Crystal & Case & Method & Result \\
\hline
sixth intermediate in the aqueous cleavage of the Si-N bond of Si(NH2)F2-N(SiH3)2 (a cluster model of silicon nitride) by water (helped by NH3) & 3 further explicit waters, etchant at 1 mol/L, associative path; at this point: adduct & B3LYP-D4/C-PCM & distance between the central Si and the leaving N 1.985 Å \\
the fourth transition state in the aqueous cleavage of the Si-N bond of Si(NH2)2(OH)-NHSiH3 (a cluster model of silicon nitride) by HF with acetic acid & 3 further explicit waters, etchant at 1 mol/L, its parts already together, associative path; at this point: H transfer & B3LYP-D4/C-PCM & distance between the central Si and the leaving N 1.781 Å; imag. freq. (abs. value) 688 1/cm \\
third intermediate, HF(aq) cleavage of Si-N in Si(NHSiH$_3$)F$_2$-NHSiH$_3$ (Si₃N₄ cluster) & 3 further explicit waters, etchant at 1 mol/L, associative path; at this point: adduct & B3LYP-D4/C-PCM & distance between the central Si and the leaving N 1.953 Å; internuclear separation R(Si–O) of the new bond 1.899 Å; ∠(new bond, bond to LG) 173 ° \\
fifth intermediate in the aqueous cleavage of the Si-N bond of Si(NH2)F2-NHSiH3 (a cluster model of silicon nitride) by water (helped by NH3) & 3 further explicit waters, etchant at 1 mol/L, associative path; at this point: adduct & B3LYP-D4/C-PCM & distance between the central Si and the leaving N 1.957 Å \\
TS2 of the aqueous Si(OH)$_3$-NHSi(CH$_3$)$_3$ + HF + H$_3$O⁺ reaction (Si–N cleavage, cluster model of SiCN) & 3 further explicit waters, etchant at 1 mol/L, its parts already together, associative path; at this point: Si-N breaks & B3LYP-D4/C-PCM & distance between the central Si and the leaving N 2.769 Å; imag. freq. (abs. value) 87 1/cm \\
second transition state in the aqueous cleavage of the Si-N bond of SiF3-N(SiH3)2 (a cluster model of silicon nitride) by water (helped by acetic acid) & 3 further explicit waters, etchant at 1 mol/L, associative path; at this point: H transfer & B3LYP-D4/C-PCM & distance between the central Si and the leaving N 1.731 Å; imag. freq. (abs. value) 220 1/cm \\
first intermediate in the aqueous cleavage of the Si-N bond of Si(CH3)(NH2)2-NHSiH3 (a cluster model of SiCN) by HF with H3PO4 & 3 further explicit waters, etchant at 1 mol/L, its parts already together, associative path; at this point: adduct & B3LYP-D4/C-PCM & distance between the central Si and the leaving N 1.744 Å; internuclear separation R(Si–F) of the new bond 1.743 Å; ∠(new bond, bond to LG) 89 ° \\
TS2 for Si–N bond cleavage in SiF$_3$–NHSiH$_3$ (silicon nitride cluster model) by OH⁻ in water & no further explicit waters, etchant at 1 mol/L, associative path; at this point: Si-N breaks and H transfer & B3LYP-D4/C-PCM & distance between the central Si and the leaving N 2.009 Å; imag. freq. (abs. value) 1515 1/cm \\
fifth intermediate in the aqueous cleavage of the Si-N bond of Si(NH2)F2-N(SiH3)2 (a cluster model of silicon nitride) by H2PO4⁻ & 3 further explicit waters, etchant at 1 mol/L, associative path; at this point: adduct & B3LYP-D4/C-PCM & distance between the central Si and the leaving N 1.981 Å \\
reactant complex of the gas-phase addition MoOCl4 + SiH3N(CH3)2 → Mo(N(CH3)2)(SiH3O)Cl4 & singlet & ωB97X-D3(BJ) & d(Si–N) for the bond broken by the reaction 1.81 Å; Mayer bond order of the Si–N bond broken in the reaction 0.84; Mo–N separation for the bond created by the reaction 2.37 Å; Mayer bond order (MBO) of the Mo–N bond created during the reaction 0.40; Si–O separation for the bond created by the reaction 3.61 Å; Mayer bond order (MBO) of the Si–O bond created during the reaction 0.00 \\
fourth intermediate in the aqueous cleavage of the Si-N bond of Si(NH2)3-NH2 (a cluster model of silicon nitride) by water (helped by H3PO4) & 3 further explicit waters, etchant at 1 mol/L, associative path; at this point: adduct & B3LYP-D4/C-PCM & distance between the central Si and the leaving N 1.979 Å; internuclear separation R(Si–O) of the new bond 1.642 Å; ∠(new bond, bond to LG) 87 ° \\
intermediate in the aqueous cleavage of the Si-N bond of Si(OH)$_3$-NHSiH$_3$ (a cluster model of silicon nitride) by H$_3$PO$_4$ & 4 further explicit waters, etchant at 1 mol/L, associative path; at this point: adduct & B3LYP-D4/C-PCM & distance between the central Si and the leaving N 1.980 Å \\
gas-phase protolysis SiH(N(CH3)2)3 + HCl → SiHCl(N(CH3)2)2 + HN(CH3)2 & - & ωB97X-D3(BJ) & Si–N interatomic distance for the bond that reacts in the first reactant 1.72 Å; MBO(Si–N) for the reacting bond in the first reactant 1.14; Hirshfeld partial charge on the Si atom of the first reactant 0.41 e; second reactant's reacting H–Cl bond length 1.28 Å; Mayer's bond order for the reacting hydrogen-chlorine bond in the second-listed reactant 0.99 \\
second TS of Si-N bond breaking in the Si₃N₄ model cluster Si(NHSiH$_3$)$_2$(NH$_2$)-NH$_2$ by HF together with HCl in aqueous solution & 3 further explicit waters, etchant at 1 mol/L, its parts already together, associative path; at this point: Si-N breaks & B3LYP-D4/C-PCM & distance between the central Si and the leaving N 2.650 Å; imag. freq. (abs. value) 85 1/cm \\